First-principles data

α-Al2O3, Ta substitutional on Al (Ta_Al), charge 0, spin 1, about C3 symmetry, nucleus: Al with 6 O at 1.84 to 2.00 Å, 3.5 Å from the atom with the most spin, mean of 3 alike by HSE06 (remark: the isotropic part lacks core polarization) => ²⁷Al isotropic hyperfine coupling constant 9.64 MHz, ²⁷Al dipolar hyperfine coupling b (A_∥ = a_iso + 2b) 0.78 MHz
AlN, Tc substitutional on Al (Tc_Al), charge +2, spin 1, about C3v symmetry, nucleus: Al with 4 N at 1.86 to 1.96 Å, 3.18 Å from the atom with the most spin, mean of 6 alike by r²SCAN on HSE06 geometries (remark: the isotropic part lacks core polarization) => ²⁷Al isotropic hyperfine coupling constant 9.41 MHz, ²⁷Al dipolar hyperfine coupling b (A_∥ = a_iso + 2b) 1.27 MHz